DFT results

We ran r²SCAN on PdAsP (Cc) and found that its total magnetic moment per atom is 0.00 μB/atom.
We ran r2SCAN+rVV10 on ReTc5Sn2As12 (P-42m) and found that its total magnetic moment per atom is 0.00 μB/atom.
We ran r²SCAN on Li2BaTa2O7 (I4/mmm) and found that its total magnetic moment per atom is 0.00 μB/atom.
When CaNbO3(OH) (P21) is calculated with GGA-PBEsol, the total magnetic moment per atom is 0.00 μB/atom.
When B-Nb2O5 (C2/c) is calculated with HSE, the total magnetic moment per atom is 0.00 μB/atom.
When Ca2In (Pnma) is calculated with r2SCAN+rVV10, the total magnetic moment per atom is 0.00 μB/atom.
We ran r2SCAN+rVV10 on Be2GeO4 (R-3) and found that its total magnetic moment per atom is 0.00 μB/atom.
We ran r2SCAN+rVV10 on Ca3InS4 (I4/mmm) and found that its total magnetic moment per atom is 0.00 μB/atom.
We ran GGA-PBEsol on Zr3P2Te (P6_3/mmc) and found that its total magnetic moment per atom is 0.00 μB/atom.
When RbScS2 (R-3m) is calculated with r²SCAN, the total magnetic moment per atom is 0.00 μB/atom.
When titanium(II) telluride (TiTe) (P4/nmm) is calculated with GGA-PBEsol, the total magnetic moment per atom is 0.00 μB/atom.
When LiSbS2 (Cc) is calculated with r2SCAN+rVV10, the total magnetic moment per atom is 0.00 μB/atom.
When LuPt2Si2 (I4/mmm) is calculated with r²SCAN, the total magnetic moment per atom is 0.00 μB/atom.
We ran r²SCAN on CsHSe (P4/nmm) and found that its total magnetic moment per atom is 0.00 μB/atom.
When KSmHf2O6 (Pmn2_1) is calculated with r²SCAN (remark: 4f moments left out), the total magnetic moment per atom is 0.00 μB/atom.
When BaAuH (R-3m) is calculated with r²SCAN, the total magnetic moment per atom is 0.00 μB/atom.
We ran GGA-PBEsol on Pd2CdIn2 (P-3m1) and found that its total magnetic moment per atom is 0.00 μB/atom.
When Y2NH2 (P-3m1) is calculated with GGA-PBEsol, the total magnetic moment per atom is 0.00 μB/atom.
We ran GGA-PBEsol on Li4MoPdSi2 (P-4m2) and found that its total magnetic moment per atom is 0.00 μB/atom.
When KCrH3 (Pm-3m) is calculated with r²SCAN, the total magnetic moment per atom is 0.80 μB/atom.
We ran r2SCAN+U on RbLi2FeF6 (R-3) and found that its total magnetic moment per atom is 0.00 μB/atom.
We ran r²SCAN on Li2Ni4AlSi (P4/mmm) and found that its total magnetic moment per atom is 0.00 μB/atom.
We ran r2SCAN+rVV10 on Hg2Br (C2/m) and found that its total magnetic moment per atom is 0.00 μB/atom.
We ran GGA-PBEsol on RhZr2N2 (I4/mmm) and found that its total magnetic moment per atom is 0.00 μB/atom.